Relaxed structures from a DFT study of these cases:
- a 2-atom W cluster on bare monoclinic ZrO2(-111)
- a single W adatom on bare monoclinic ZrO2(-111)
- a 3-atom W cluster on bare monoclinic ZrO2(-111)
- a 4-atom W cluster on bare monoclinic ZrO2(-111)
- a 5-atom W cluster on bare monoclinic ZrO2(-111)
- a 6-atom W cluster on bare monoclinic ZrO2(-111)

They can include metastable forms and reference structures, such as a clean host or a free molecule. Learned potentials proposed many of the starting structures, and made any amorphous part.

A slab (O72W2Zr36), relaxed in r2SCAN+rVV10 with the first 36 atoms held:
110
Lattice="11.9703 0 0 -4.9808 11.1149 0 0 0 27.3" pbc="T T F"
O 8.003 3.232 2
O 2.352 6.937 2
O -3.298 10.642 2
O 10.682 0.442 2.446
O 5.032 4.147 2.446
O -0.619 7.852 2.446
O 4.436 0.532 2.537
O -1.214 4.237 2.537
O 5.106 7.942 2.537
O 8.232 0.659 2.926
Zr 9.528 2.347 2.899
O 2.582 4.364 2.926
Zr 3.877 6.052 2.899
O -3.069 8.069 2.926
Zr -1.773 9.757 2.899
O 1.8 2.027 3.142
O 8.12 5.732 3.142
O 2.47 9.437 3.142
Zr 3.832 2.599 3.155
Zr -1.819 6.304 3.155
Zr 4.501 10.009 3.155
Zr 6.307 0.128 3.431
Zr 0.589 0.353 3.428
Zr 0.657 3.833 3.431
Zr 6.909 4.058 3.428
Zr 6.976 7.538 3.431
Zr 1.258 7.762 3.428
O 5.876 2.143 3.948
O 0.226 5.848 3.948
O 6.546 9.553 3.948
O -0.562 2.257 4.149
O 5.758 5.962 4.149
O 0.108 9.667 4.149
O 8.593 3.098 4.498
O 2.943 6.803 4.498
O -2.708 10.508 4.498
O 3.783 2.971 5.139
O -1.879 6.667 5.146
O 4.455 10.392 5.124
O 6.69 0.222 5.511
O 1.042 3.928 5.509
O 7.372 7.624 5.516
O 0.23 0.301 5.739
O 6.569 4.021 5.74
O 0.913 7.712 5.744
Zr 5.536 2.069 6.048
Zr -0.121 5.782 6.043
O 4.915 7.875 6.146
Zr 6.228 9.476 6.059
O 4.258 0.473 6.212
O -1.407 4.173 6.176
Zr -0.287 2.289 6.277
Zr 6.048 6.01 6.287
Zr 0.391 9.705 6.31
Zr 8.62 3.625 6.517
Zr 2.974 7.326 6.509
Zr -2.69 10.989 6.521
O 9.747 1.723 6.643
O 4.102 5.43 6.637
O -1.558 9.124 6.582
Zr 8.444 0.124 6.731
Zr 2.8 3.847 6.742
Zr -2.861 7.57 6.798
O 1.781 1.894 7.031
O 8.098 5.608 7.1
O 2.454 9.308 7.054
O 7.291 1.999 7.294
O 1.646 5.688 7.302
O -3.998 9.402 7.307
O 5.139 10.255 7.638
O 4.552 2.925 7.682
O -1.085 6.627 7.684
O -0.224 2.891 8.294
O 6.101 6.63 8.292
O 0.402 10.127 8.341
O -2.29 11.063 8.638
O 8.934 3.643 8.663
O 3.258 7.351 8.652
O 8.101 0.09 8.847
O 2.482 3.757 8.855
O -3.148 7.527 8.903
O 0.113 0.232 9.198
Zr 1.441 1.812 9.236
Zr 7.7 2.1 9.356
Zr 7.776 5.613 9.37
Zr 2.049 5.775 9.371
Zr 2.1 9.242 9.358
O 6.534 3.947 9.549
Zr -3.605 9.607 9.538
Zr 4.53 3.396 9.642
Zr 5.159 10.745 9.59
Zr -1.108 6.932 9.667
O 0.909 7.549 9.727
Zr -1.164 3.512 9.918
O 0.147 5.191 9.947
Zr 5.156 7.33 9.892
O 5.762 1.651 9.973
O 6.452 9.047 9.961
Zr -0.43 11.097 9.976
O 9.558 1.676 10.271
O 3.933 5.389 10.258
O 3.991 9.17 10.326
O -2.326 5.415 10.371
O 3.261 1.863 10.53
O -1.746 8.852 10.492
O 0.352 2.512 10.824
O 6.664 6.411 10.796
O 1.118 10.127 10.809
W 2.115 0.68 11.789
W -1.753 9.953 12.159

A slab (O72W2Zr36), relaxed in r2SCAN+rVV10 with the first 36 atoms held:
110
Lattice="11.9703 0 0 -4.9808 11.1149 0 0 0 27.3" pbc="T T F"
O 8.003 3.232 2
O 2.352 6.937 2
O -3.298 10.642 2
O 10.682 0.442 2.446
O 5.032 4.147 2.446
O -0.619 7.852 2.446
O 4.436 0.532 2.537
O -1.214 4.237 2.537
O 5.106 7.942 2.537
O 8.232 0.659 2.926
Zr 9.528 2.347 2.899
O 2.582 4.364 2.926
Zr 3.877 6.052 2.899
O -3.069 8.069 2.926
Zr -1.773 9.757 2.899
O 1.8 2.027 3.142
O 8.12 5.732 3.142
O 2.47 9.437 3.142
Zr 3.832 2.599 3.155
Zr -1.819 6.304 3.155
Zr 4.501 10.009 3.155
Zr 6.307 0.128 3.431
Zr 0.589 0.353 3.428
Zr 0.657 3.833 3.431
Zr 6.909 4.058 3.428
Zr 6.976 7.538 3.431
Zr 1.258 7.762 3.428
O 5.876 2.143 3.948
O 0.226 5.848 3.948
O 6.546 9.553 3.948
O -0.562 2.257 4.149
O 5.758 5.962 4.149
O 0.108 9.667 4.149
O 8.593 3.098 4.498
O 2.943 6.803 4.498
O -2.708 10.508 4.498
O 3.774 2.951 5.142
O -1.882 6.647 5.132
O 4.436 10.349 5.14
O 6.692 0.217 5.512
O 1.04 3.908 5.52
O 7.352 7.617 5.511
O 0.239 0.3 5.738
O 6.56 4.009 5.733
O 0.918 7.716 5.735
Zr 5.533 2.07 6.051
Zr -0.136 5.787 6.079
Zr 6.224 9.47 6.053
O 4.251 0.481 6.228
O -1.399 4.159 6.226
Zr -0.278 2.284 6.289
Zr 6.033 6 6.285
O 4.927 7.877 6.266
Zr 0.399 9.701 6.283
Zr 8.619 3.599 6.498
Zr 2.957 7.306 6.517
Zr -2.693 11.002 6.524
O 9.723 1.723 6.588
O 4.075 5.426 6.582
O -1.55 9.151 6.587
Zr 8.446 0.12 6.76
Zr 2.791 3.831 6.757
Zr -2.811 7.553 6.768
O 1.785 1.882 7.074
O 8.08 5.602 7.06
O 2.446 9.295 7.084
O 7.291 1.985 7.305
O 1.646 5.681 7.306
O -4.007 9.381 7.294
O 4.579 2.974 7.68
O -1.082 6.648 7.661
O 5.227 10.379 7.655
O -0.274 2.691 8.335
O 0.418 10.208 8.307
O 6.005 6.375 8.375
O 8.872 3.676 8.65
O 3.225 7.332 8.673
O -2.429 11.042 8.673
O -3.15 7.428 8.822
O 8.106 0.049 8.872
O 2.446 3.738 8.861
Zr 7.735 5.506 9.244
Zr 1.446 1.78 9.356
Zr 7.679 2.079 9.376
Zr 1.996 5.75 9.383
Zr 2.056 9.24 9.395
Zr -3.662 9.429 9.455
Zr 5.158 10.669 9.635
O 0.199 0.111 9.724
Zr 4.497 3.323 9.66
O 0.887 7.544 9.744
O 6.331 8.874 9.715
O 6.548 3.899 9.785
Zr -1.129 6.912 9.84
O 5.76 1.56 9.851
O 0.072 5.17 9.867
Zr 5.04 7.264 9.926
Zr -0.516 11.018 9.875
Zr -1.167 3.425 9.967
O 9.54 1.656 10.279
O 3.871 5.359 10.292
O -1.729 9.195 10.296
O 3.319 1.765 10.355
O 3.938 9.139 10.382
O 9.594 5.21 10.595
O 0.375 2.602 10.829
O 0.977 10.104 10.81
O 6.591 6.514 11.023
W 8.479 6.486 11.711
W -2.269 8.271 12.055

A slab (O72W2Zr36, net moment 2 μB), relaxed in r2SCAN+rVV10 with the first 36 atoms held:
110
Lattice="11.9703 0 0 -4.9808 11.1149 0 0 0 27.3" pbc="T T F"
O 8.003 3.232 2
O 2.352 6.937 2
O -3.298 10.642 2
O 10.682 0.442 2.446
O 5.032 4.147 2.446
O -0.619 7.852 2.446
O 4.436 0.532 2.537
O -1.214 4.237 2.537
O 5.106 7.942 2.537
O 8.232 0.659 2.926
Zr 9.528 2.347 2.899
O 2.582 4.364 2.926
Zr 3.877 6.052 2.899
O -3.069 8.069 2.926
Zr -1.773 9.757 2.899
O 1.8 2.027 3.142
O 8.12 5.732 3.142
O 2.47 9.437 3.142
Zr 3.832 2.599 3.155
Zr -1.819 6.304 3.155
Zr 4.501 10.009 3.155
Zr 6.307 0.128 3.431
Zr 0.589 0.353 3.428
Zr 0.657 3.833 3.431
Zr 6.909 4.058 3.428
Zr 6.976 7.538 3.431
Zr 1.258 7.762 3.428
O 5.876 2.143 3.948
O 0.226 5.848 3.948
O 6.546 9.553 3.948
O -0.562 2.257 4.149
O 5.758 5.962 4.149
O 0.108 9.667 4.149
O 8.593 3.098 4.498
O 2.943 6.803 4.498
O -2.708 10.508 4.498
O 3.788 2.985 5.144
O 4.452 10.386 5.128
O -1.886 6.691 5.152
O 6.693 0.209 5.502
O 1.042 3.929 5.514
O 7.381 7.621 5.519
O 0.22 0.301 5.737
O 0.924 7.71 5.732
O 6.576 4.035 5.754
Zr 5.531 2.066 6.046
Zr -0.151 5.798 6.067
O 4.917 7.867 6.134
Zr 6.239 9.465 6.067
O 4.256 0.481 6.217
O -1.416 4.174 6.16
Zr -0.285 2.298 6.283
Zr 6.063 6.027 6.298
Zr 0.394 9.69 6.26
Zr 8.616 3.635 6.515
Zr 2.988 7.295 6.491
Zr -2.723 10.995 6.506
O 9.738 1.719 6.637
O -1.544 9.148 6.582
Zr 8.451 0.125 6.729
O 4.12 5.415 6.681
Zr 2.782 3.824 6.756
Zr -2.825 7.588 6.86
O 1.768 1.904 7.044
O 8.103 5.642 7.146
O 2.488 9.275 7.06
O 7.276 1.982 7.282
O 1.653 5.69 7.305
O -3.994 9.398 7.296
O 4.529 2.854 7.724
O -1.097 6.632 7.688
O 5.135 10.253 7.659
O -0.233 2.896 8.285
O 6.123 6.724 8.299
O 0.524 10.167 8.256
O 8.922 3.61 8.61
O -2.31 11.085 8.581
O 3.258 7.383 8.652
O 8.068 0.084 8.864
O 2.482 3.768 8.874
O -3.05 7.622 9.054
O 0.107 0.242 9.221
Zr 1.398 1.847 9.335
Zr 7.697 2.119 9.332
Zr 2.139 9.181 9.264
Zr 7.766 5.644 9.385
Zr 2.036 5.781 9.368
O 6.521 4.001 9.475
Zr 4.509 0.19 9.599
Zr -3.616 9.688 9.641
Zr 5.144 10.764 9.61
Zr 4.52 3.454 9.661
O 0.942 7.563 9.736
Zr -1.113 6.853 9.82
Zr -1.208 3.5 9.905
O 0.154 5.175 9.943
Zr 5.164 7.369 9.91
O 5.801 1.724 10.028
O 6.41 9.097 10.057
O 9.542 1.675 10.26
O 9.597 5.286 10.339
O 3.93 5.42 10.254
O 3.911 9.198 10.345
O 3.253 1.846 10.511
O 0.303 2.56 10.811
O 6.637 6.422 10.807
O 0.792 10.065 10.823
O -1.528 7.702 11.638
W -0.84 9.409 11.598
W 2.667 0.161 11.728

A slab (O72W2Zr36), relaxed in PBEsol with the first 36 atoms held:
110
Lattice="11.9703 0 0 -4.9808 11.1149 0 0 0 27.3" pbc="T T F"
O 8.003 3.232 2
O 2.352 6.937 2
O -3.298 10.642 2
O 10.682 0.442 2.446
O 5.032 4.147 2.446
O -0.619 7.852 2.446
O 4.436 0.532 2.537
O -1.214 4.237 2.537
O 5.106 7.942 2.537
O 8.232 0.659 2.926
Zr 9.528 2.347 2.899
O 2.582 4.364 2.926
Zr 3.877 6.052 2.899
O -3.069 8.069 2.926
Zr -1.773 9.757 2.899
O 1.8 2.027 3.142
O 8.12 5.732 3.142
O 2.47 9.437 3.142
Zr 3.832 2.599 3.155
Zr -1.819 6.304 3.155
Zr 4.501 10.009 3.155
Zr 6.307 0.128 3.431
Zr 0.589 0.353 3.428
Zr 0.657 3.833 3.431
Zr 6.909 4.058 3.428
Zr 6.976 7.538 3.431
Zr 1.258 7.762 3.428
O 5.876 2.143 3.948
O 0.226 5.848 3.948
O 6.546 9.553 3.948
O -0.562 2.257 4.149
O 5.758 5.962 4.149
O 0.108 9.667 4.149
O 8.593 3.098 4.498
O 2.943 6.803 4.498
O -2.708 10.508 4.498
O 3.772 2.949 5.135
O -1.882 6.641 5.127
O 4.434 10.344 5.134
O 6.687 0.215 5.504
O 1.034 3.908 5.512
O 7.35 7.62 5.504
O 0.237 0.297 5.73
O 6.562 4.011 5.725
O 0.919 7.715 5.726
Zr 5.528 2.064 6.035
Zr 6.218 9.464 6.037
Zr -0.139 5.779 6.065
O 4.248 0.479 6.213
O -1.404 4.155 6.211
O 4.921 7.875 6.244
Zr -0.278 2.285 6.275
Zr 6.035 6.005 6.273
Zr 0.4 9.702 6.274
Zr 8.613 3.596 6.491
Zr 2.951 7.304 6.511
Zr -2.698 11.001 6.514
O 9.721 1.721 6.582
O 4.078 5.427 6.575
O -1.553 9.151 6.567
Zr 2.791 3.836 6.747
Zr 8.443 0.122 6.751
Zr -2.802 7.556 6.764
O 8.079 5.61 7.049
O 1.778 1.884 7.057
O 2.436 9.296 7.075
O 7.287 1.98 7.287
O 1.649 5.679 7.289
O -4.011 9.378 7.283
O -1.08 6.639 7.645
O 5.216 10.371 7.636
O 4.572 2.972 7.657
O -0.271 2.701 8.313
O 0.399 10.196 8.296
O 6.012 6.409 8.359
O 8.856 3.668 8.629
O -2.428 11.04 8.643
O 3.216 7.334 8.659
O 2.442 3.737 8.839
O -3.121 7.449 8.819
O 8.093 0.048 8.853
Zr 7.721 5.5 9.212
Zr 1.444 1.774 9.323
Zr 7.67 2.08 9.35
Zr 2.006 5.75 9.36
Zr 2.041 9.234 9.369
Zr -3.681 9.438 9.418
Zr 4.489 3.323 9.629
Zr 5.142 10.667 9.608
O 0.185 0.116 9.673
O 6.535 3.901 9.748
O 0.881 7.532 9.721
O 6.331 8.89 9.742
Zr -1.111 6.86 9.821
O 5.755 1.567 9.853
Zr -1.167 3.405 9.942
O 0.085 5.149 9.866
Zr 5.046 7.265 9.918
Zr -0.526 11.028 9.863
O 9.535 1.65 10.24
O 3.312 1.77 10.319
O 3.872 5.355 10.259
O 3.93 9.139 10.347
O -1.83 9.335 10.422
O 9.593 5.196 10.535
O 0.366 2.576 10.801
O 0.962 10.096 10.782
O 6.579 6.523 11.03
W 8.494 6.46 11.643
W -2.208 8.217 12.034

A slab (O72W2Zr36), relaxed in rev-vdW-DF2 with the first 36 atoms held:
110
Lattice="11.9703 0 0 -4.9808 11.1149 0 0 0 27.3" pbc="T T F"
O 8.003 3.232 2
O 2.352 6.937 2
O -3.298 10.642 2
O 10.682 0.442 2.446
O 5.032 4.147 2.446
O -0.619 7.852 2.446
O 4.436 0.532 2.537
O -1.214 4.237 2.537
O 5.106 7.942 2.537
O 8.232 0.659 2.926
Zr 9.528 2.347 2.899
O 2.582 4.364 2.926
Zr 3.877 6.052 2.899
O -3.069 8.069 2.926
Zr -1.773 9.757 2.899
O 1.8 2.027 3.142
O 8.12 5.732 3.142
O 2.47 9.437 3.142
Zr 3.832 2.599 3.155
Zr -1.819 6.304 3.155
Zr 4.501 10.009 3.155
Zr 6.307 0.128 3.431
Zr 0.589 0.353 3.428
Zr 0.657 3.833 3.431
Zr 6.909 4.058 3.428
Zr 6.976 7.538 3.431
Zr 1.258 7.762 3.428
O 5.876 2.143 3.948
O 0.226 5.848 3.948
O 6.546 9.553 3.948
O -0.562 2.257 4.149
O 5.758 5.962 4.149
O 0.108 9.667 4.149
O 8.593 3.098 4.498
O 2.943 6.803 4.498
O -2.708 10.508 4.498
O -1.888 6.645 5.142
O 3.77 2.952 5.151
O 4.432 10.345 5.15
O 6.693 0.217 5.52
O 1.041 3.909 5.528
O 7.356 7.62 5.52
O 6.558 4.008 5.747
O 0.914 7.712 5.747
O 0.234 0.294 5.752
Zr 5.53 2.068 6.058
Zr -0.139 5.784 6.088
Zr 6.219 9.467 6.059
O 4.247 0.478 6.239
O -1.405 4.154 6.237
Zr -0.277 2.285 6.301
Zr 6.035 6.004 6.299
O 4.921 7.874 6.274
Zr 0.4 9.703 6.298
Zr 8.611 3.59 6.512
Zr 2.949 7.298 6.533
Zr -2.699 10.995 6.536
O 9.72 1.717 6.601
O 4.076 5.422 6.596
O -1.554 9.145 6.594
Zr 8.443 0.113 6.781
Zr 2.789 3.826 6.777
Zr -2.805 7.542 6.796
O 1.781 1.879 7.089
O 8.08 5.603 7.083
O 2.439 9.293 7.102
O 7.282 1.976 7.328
O 1.64 5.674 7.329
O -4.016 9.37 7.324
O 4.579 2.966 7.704
O -1.08 6.634 7.686
O 5.224 10.366 7.681
O 0.396 10.187 8.34
O -0.28 2.686 8.359
O 6.002 6.38 8.406
O 8.867 3.664 8.669
O 3.218 7.331 8.697
O -2.425 11.036 8.685
O 8.094 0.038 8.9
O 2.439 3.729 8.887
O -3.134 7.431 8.873
Zr 7.726 5.497 9.272
Zr 1.442 1.773 9.382
Zr 7.67 2.073 9.406
Zr 1.993 5.745 9.413
Zr 2.042 9.23 9.426
Zr -3.677 9.43 9.469
O 0.188 0.109 9.745
Zr 4.487 3.315 9.691
Zr 5.142 10.658 9.669
O 6.539 3.895 9.823
O 0.874 7.534 9.78
O 6.33 8.87 9.772
O 5.752 1.552 9.895
O 0.072 5.149 9.916
Zr -1.132 6.877 9.891
Zr -0.53 11.012 9.922
Zr -1.174 3.402 10.006
Zr 5.034 7.253 9.978
O 9.527 1.641 10.322
O 3.859 5.351 10.333
O 3.307 1.759 10.4
O 3.927 9.13 10.43
O -1.804 9.266 10.44
O 9.588 5.18 10.625
O 0.372 2.581 10.872
O 0.968 10.09 10.854
O 6.569 6.514 11.098
W 8.477 6.445 11.751
W -2.229 8.22 12.13

A slab (O72W3Zr36), relaxed in r2SCAN+rVV10 with the first 36 atoms held:
111
Lattice="11.9703 0 0 -4.9808 11.1149 0 0 0 27.3" pbc="T T F"
O 8.003 3.232 2
O 2.352 6.937 2
O -3.298 10.642 2
O 10.682 0.442 2.446
O 5.032 4.147 2.446
O -0.619 7.852 2.446
O 4.436 0.532 2.537
O -1.214 4.237 2.537
O 5.106 7.942 2.537
O 8.232 0.659 2.926
Zr 9.528 2.347 2.899
O 2.582 4.364 2.926
Zr 3.877 6.052 2.899
O -3.069 8.069 2.926
Zr -1.773 9.757 2.899
O 1.8 2.027 3.142
O 8.12 5.732 3.142
O 2.47 9.437 3.142
Zr 3.832 2.599 3.155
Zr -1.819 6.304 3.155
Zr 4.501 10.009 3.155
Zr 6.307 0.128 3.431
Zr 0.589 0.353 3.428
Zr 0.657 3.833 3.431
Zr 6.909 4.058 3.428
Zr 6.976 7.538 3.431
Zr 1.258 7.762 3.428
O 5.876 2.143 3.948
O 0.226 5.848 3.948
O 6.546 9.553 3.948
O -0.562 2.257 4.149
O 5.758 5.962 4.149
O 0.108 9.667 4.149
O 8.593 3.098 4.498
O 2.943 6.803 4.498
O -2.708 10.508 4.498
O 3.785 2.957 5.132
O -1.879 6.661 5.142
O 4.44 10.386 5.142
O 6.701 0.218 5.521
O 1.045 3.92 5.506
O 7.362 7.606 5.511
O 0.239 0.312 5.738
O 6.571 4.013 5.738
O 0.913 7.723 5.742
Zr 5.555 2.058 6.046
Zr -0.112 5.78 6.045
Zr 6.197 9.487 6.079
O 4.258 0.471 6.217
O -1.398 4.176 6.193
O 4.912 7.882 6.183
Zr -0.284 2.29 6.284
Zr 6.05 6.002 6.281
Zr 0.395 9.718 6.329
Zr 8.622 3.615 6.518
Zr 2.96 7.337 6.511
Zr -2.687 10.986 6.501
O 9.749 1.73 6.626
O 4.091 5.439 6.6
O -1.564 9.122 6.59
Zr 2.815 3.86 6.716
Zr 8.475 0.108 6.791
Zr -2.856 7.544 6.763
O 1.801 1.888 7.046
O 8.096 5.601 7.098
O 2.436 9.317 7.093
O 7.305 1.985 7.307
O 1.638 5.689 7.286
O -4.008 9.385 7.256
O 4.577 2.961 7.65
O -1.073 6.629 7.678
O 5.207 10.322 7.7
O -0.21 2.828 8.32
O 6.066 6.539 8.304
O 0.349 10.138 8.373
O 3.229 7.324 8.631
O -2.333 11.054 8.643
O 8.945 3.644 8.656
O 2.474 3.773 8.819
O 8.074 0.064 8.918
O -3.141 7.478 8.884
Zr 1.563 1.837 9.226
Zr 7.674 2.09 9.377
Zr 7.764 5.591 9.394
Zr 2.023 5.762 9.361
Zr 2.022 9.264 9.416
Zr -3.587 9.486 9.427
O 0.179 0.215 9.493
Zr 4.545 3.36 9.616
O 6.565 3.92 9.633
Zr -1.11 6.928 9.669
O 0.901 7.528 9.743
Zr 5.074 10.736 9.787
O 5.76 1.591 9.924
Zr -1.205 3.501 9.899
O 0.135 5.152 9.929
Zr 5.053 7.22 9.875
O 6.397 8.948 9.948
Zr -0.555 11.053 10.024
O 9.524 1.719 10.296
O 3.336 1.87 10.316
O 3.904 5.387 10.263
O -2.334 5.411 10.378
O -1.598 8.913 10.434
O 3.933 9.086 10.364
O 6.634 6.41 10.812
O 0.312 2.442 10.873
O 1.012 10.128 10.855
W 0.572 0.392 11.544
W 6.798 9.412 11.954
W -2.737 9.709 11.978

A slab (O72W3Zr36), relaxed in r2SCAN+rVV10 with the first 36 atoms held:
111
Lattice="11.9703 0 0 -4.9808 11.1149 0 0 0 27.3" pbc="T T F"
O 8.003 3.232 2
O 2.352 6.937 2
O -3.298 10.642 2
O 10.682 0.442 2.446
O 5.032 4.147 2.446
O -0.619 7.852 2.446
O 4.436 0.532 2.537
O -1.214 4.237 2.537
O 5.106 7.942 2.537
O 8.232 0.659 2.926
Zr 9.528 2.347 2.899
O 2.582 4.364 2.926
Zr 3.877 6.052 2.899
O -3.069 8.069 2.926
Zr -1.773 9.757 2.899
O 1.8 2.027 3.142
O 8.12 5.732 3.142
O 2.47 9.437 3.142
Zr 3.832 2.599 3.155
Zr -1.819 6.304 3.155
Zr 4.501 10.009 3.155
Zr 6.307 0.128 3.431
Zr 0.589 0.353 3.428
Zr 0.657 3.833 3.431
Zr 6.909 4.058 3.428
Zr 6.976 7.538 3.431
Zr 1.258 7.762 3.428
O 5.876 2.143 3.948
O 0.226 5.848 3.948
O 6.546 9.553 3.948
O -0.562 2.257 4.149
O 5.758 5.962 4.149
O 0.108 9.667 4.149
O 8.593 3.098 4.498
O 2.943 6.803 4.498
O -2.708 10.508 4.498
O 3.783 2.951 5.141
O -1.877 6.665 5.141
O 4.431 10.383 5.136
O 6.707 0.22 5.519
O 1.044 3.917 5.508
O 7.353 7.588 5.513
O 0.238 0.331 5.727
O 6.577 4.014 5.737
O 0.913 7.717 5.741
Zr 5.563 2.058 6.05
Zr -0.117 5.776 6.052
Zr 6.19 9.494 6.074
O 4.263 0.479 6.197
O -1.402 4.179 6.193
O 4.92 7.865 6.23
Zr -0.277 2.295 6.306
Zr 6.043 5.993 6.285
Zr 0.404 9.717 6.3
Zr 8.62 3.616 6.515
Zr 2.955 7.314 6.502
Zr -2.686 11.016 6.487
O 4.069 5.427 6.572
O -1.539 9.134 6.622
O 9.752 1.746 6.654
Zr 2.808 3.838 6.738
Zr -2.85 7.554 6.749
Zr 8.487 0.108 6.81
O 1.791 1.893 7.067
O 8.092 5.61 7.124
O 2.438 9.306 7.096
O -3.98 9.407 7.183
O 7.314 1.994 7.318
O 1.619 5.66 7.298
O 4.601 2.975 7.67
O -1.081 6.627 7.69
O 5.183 10.31 7.657
O 6.009 6.356 8.348
O 0.416 10.228 8.333
O -0.201 2.882 8.35
O 3.188 7.293 8.611
O -2.313 11.097 8.639
O 8.915 3.692 8.665
O 2.486 3.758 8.861
O -3.162 7.493 8.86
O 8.109 0.061 8.954
O 0.13 0.24 9.332
Zr 1.564 1.821 9.313
Zr 7.701 2.097 9.4
Zr 7.762 5.599 9.4
Zr 1.969 5.74 9.369
Zr 2.071 9.254 9.387
Zr -3.556 9.529 9.359
Zr 4.562 3.338 9.643
Zr -1.144 7.012 9.678
O 0.875 7.559 9.664
O 6.415 8.862 9.654
O 6.591 3.949 9.82
Zr 4.953 7.169 9.837
Zr 5.151 10.66 9.809
O 5.787 1.578 9.875
Zr -1.24 3.544 9.896
Zr -0.5 11.011 9.94
O 0.113 5.195 10.008
O 9.507 1.797 10.347
O 3.867 5.393 10.301
O -1.604 9.036 10.321
O 3.393 1.833 10.355
O -2.365 5.463 10.378
O 3.941 8.977 10.374
O 1.029 10.105 10.827
O 0.24 2.442 10.936
O 6.648 6.667 10.912
W 0.178 0.453 11.395
W 6.769 8.796 11.681
W -3.237 9.781 11.965

A slab (O72W3Zr36), relaxed in r2SCAN+rVV10 with the first 36 atoms held:
111
Lattice="11.9703 0 0 -4.9808 11.1149 0 0 0 27.3" pbc="T T F"
O 8.003 3.232 2
O 2.352 6.937 2
O -3.298 10.642 2
O 10.682 0.442 2.446
O 5.032 4.147 2.446
O -0.619 7.852 2.446
O 4.436 0.532 2.537
O -1.214 4.237 2.537
O 5.106 7.942 2.537
O 8.232 0.659 2.926
Zr 9.528 2.347 2.899
O 2.582 4.364 2.926
Zr 3.877 6.052 2.899
O -3.069 8.069 2.926
Zr -1.773 9.757 2.899
O 1.8 2.027 3.142
O 8.12 5.732 3.142
O 2.47 9.437 3.142
Zr 3.832 2.599 3.155
Zr -1.819 6.304 3.155
Zr 4.501 10.009 3.155
Zr 6.307 0.128 3.431
Zr 0.589 0.353 3.428
Zr 0.657 3.833 3.431
Zr 6.909 4.058 3.428
Zr 6.976 7.538 3.431
Zr 1.258 7.762 3.428
O 5.876 2.143 3.948
O 0.226 5.848 3.948
O 6.546 9.553 3.948
O -0.562 2.257 4.149
O 5.758 5.962 4.149
O 0.108 9.667 4.149
O 8.593 3.098 4.498
O 2.943 6.803 4.498
O -2.708 10.508 4.498
O 3.762 2.954 5.133
O -1.866 6.657 5.136
O 4.437 10.374 5.144
O 6.691 0.189 5.526
O 1.052 3.924 5.514
O 7.361 7.623 5.502
O 0.24 0.304 5.739
O 6.559 4.024 5.73
O 0.924 7.719 5.738
Zr 6.199 9.485 6.043
Zr 5.542 2.079 6.085
Zr -0.095 5.761 6.051
O -1.398 4.185 6.193
O 4.918 7.881 6.192
O 4.261 0.453 6.255
Zr -0.271 2.307 6.289
Zr 6.032 6.001 6.283
Zr 0.396 9.702 6.308
Zr 8.608 3.583 6.499
Zr 2.968 7.316 6.508
Zr -2.69 11.012 6.505
O 9.758 1.725 6.611
O 4.093 5.448 6.623
O -1.578 9.127 6.556
Zr -2.838 7.552 6.719
Zr 8.444 0.155 6.782
Zr 2.832 3.814 6.787
O 8.098 5.601 7.044
O 1.768 1.886 7.085
O 2.446 9.305 7.118
O 7.321 1.999 7.257
O 1.658 5.699 7.312
O -4.026 9.363 7.292
O 4.526 2.931 7.638
O -1.057 6.673 7.671
O 5.238 10.332 7.68
O -0.248 2.854 8.303
O 6.103 6.549 8.338
O 0.349 10.008 8.383
O -2.435 10.976 8.614
O 8.939 3.737 8.652
O 3.275 7.377 8.663
O -3.167 7.444 8.837
O 8.117 0.029 8.884
O 2.464 3.764 8.917
Zr 7.881 5.546 9.235
Zr 1.371 1.821 9.349
Zr 2.036 5.793 9.389
Zr 2.145 9.254 9.367
Zr -3.661 9.428 9.373
Zr 7.784 2.107 9.491
O 6.431 3.917 9.496
O 5.683 1.409 9.579
O 0.22 0.111 9.651
Zr -1.094 7.021 9.651
Zr 5.183 10.688 9.656
Zr 4.423 3.245 9.773
O 0.94 7.617 9.819
Zr -1.181 3.561 9.934
O 0.116 5.266 9.876
Zr 5.111 7.191 9.926
Zr -0.69 10.894 9.881
O 6.46 8.841 9.999
O 9.78 1.598 10.095
O 3.202 1.615 10.284
O 3.863 5.459 10.31
O -1.781 9.064 10.313
O -2.311 5.53 10.378
O 3.984 9.118 10.388
O 0.352 2.679 10.81
O 6.66 6.049 10.889
O 1.108 10.308 10.928
W 6.297 1.168 11.507
W 6.812 3.997 11.522
W 5.152 2.908 12.562
